Simulation summary

Within r2SCAN+rVV10, the etch step NF3(g) → F (on 1 Si) + NF2 (on 1 Ge) (NF3 breaking its N-F bond) on clean, dimer-reconstructed Si0.5Ge0.5(100) with buckled dimers in a p(2×2) cell (1.22 nm² cell) (remark: one random arrangement of the alloy) is found to have a change in outward dipole moment per cell from the initial surface to the transition state of 0.14 e Å, a net charge on the reacting Si atom at the transition state from Hirshfeld population analysis of 0.09 e, a net charge on the reacting N atom at the transition state from Hirshfeld population analysis of 0.24 e, a net charge on the reacting F atom at the transition state from Hirshfeld population analysis of -0.07 e and an outward dipole moment of the cell with the products adsorbed, relative to the unreacted surface of -0.41 e Å.

Within optB88-vdW//rev-vdW-DF2, CH3 on NiAl(110) with mixed Al/Ni termination and a Me-amd precoverage of 3.0 per nm² (1.64 nm² cell, Me-amd: N,N'-dimethylacetamidinate) (remark: the same calculation in rev-vdW-DF2 missed its lab check on clean surfaces) is found to have an E_ad (negative = bound) of -1.51 eV.

The band of the umbrella of CH3 bonded to Si (3 modes per cell) at the reacting site after the step SiHMe3 → SiMe3* + H* on clean Ir(111) surface (1.0 nm² cell) was studied in PBEsol (remark: not checked against measurements; the product may have lower forms), where its surface-normal component of the infrared intensity per cell equals 4.6 km/mol.

The reaction O-H* + O-Sn(OH)3* → (O)2Sn(OH)2* + H2O (condensation; following O-H* + SnCl4 → O-SnCl3* + HCl and then O-SnCl3* + H2O → O-SnCl2(OH)* + HCl and then O-SnCl2(OH)* + H2O → O-SnCl(OH)2* + HCl and then O-SnCl(OH)2* + H2O → O-Sn(OH)3* + HCl; the grafted Sn is bonded to one O and one OH of the surface) on amorphous SiO2 with 4.1 OH per nm² (1.45 nm² cell) was studied in transition-state theory on r2SCAN+rVV10 (remark: not checked against measurements; one patch of a glass that a learned potential made; the products lie above the transition state), where its barrier-crossing rate constant at 100 °C expressed as log10(k/s⁻¹) equals 8.8, its barrier-crossing rate constant at 200 °C expressed as log10(k/s⁻¹) equals 9.6, its barrier-crossing rate constant at 300 °C expressed as log10(k/s⁻¹) equals 10.0 and its barrier-crossing rate constant at 400 °C expressed as log10(k/s⁻¹) equals 10.4.

gaseous Ge(allyl)2 (name: bis(allyl)germanium) was studied in G0W0@ωB97X-D3(BJ)//ωB97X-D3(BJ), where its vertical ionization energy from occupied level 13 (counted from the HOMO, degenerate levels as one) equals 18.3 eV and its vertical ionization energy from occupied level 14 (counted from the HOMO, degenerate levels as one) equals 18.8 eV.

adsorbed HCOO on Mo(321) with preadsorbed N(CH3)2 at 3.6 per nm² (1.11 nm² cell) was studied in rev-vdW-DF2, where its nearest-neighbour O_ads–Mo_surf distance equals 2.13 Å, its nearest-neighbour C_ads–Mo_surf distance equals 2.29 Å, its maximum O–C bond distance in the adsorbate equals 1.38 Å and its carbon–hydrogen bond length in the adsorbate equals 1.10 Å.

An Au_Hf center in ordered Hf0.5Zr0.5O2 (Pc) (net spin 1 μB at charge 0 and 0 μB at charge -1) was studied in r2SCAN + one-dimensional multiphonon theory with HSE06 coupling (remark: the host also self-traps holes; near or past the s-wave limit, so it only shows fast capture; depends on where the coupling is taken; such values missed their lab check badly, and real capture can be far faster), where its direct non-radiative multiphonon capture cross-section for holes at room temperature, defect initially in charge state -1 equals 2.9e-13 cm².

Within r2SCAN+rVV10//rev-vdW-DF2, the reaction CH3CCHCCH* → CH3CCHC* + CH* on Al-terminated Ni2Al3(10-11) (remark: not checked against measurements) is found to have a reaction energy with each species adsorbed separately of -1.19 eV.